Computed values

| crystal | symmetry | functional | elastic shear modulus [GPa] | Young's modulus [GPa] |
|---|---|---|---|---|
| YCu4P2 | P4_2/mnm | DFT (r2SCAN) | 61 | 159 |